DFT results

HSE06 run on β-CSi, manganese replacing silicon, 3C polytype, charge +1, spin 1, about Td symmetry, nucleus: Si with 4 C at 1.88 to 1.89 Å, 5.34 Å from the atom with the most spin, mean of 12 alike (remark: may be spin-contaminated; the isotropic part lacks core polarization) finished: ²⁹Si isotropic hyperfine coupling constant = -0.78 MHz, A_dip(²⁹Si) (A∥ = A_iso + 2A_dip) = -0.10 MHz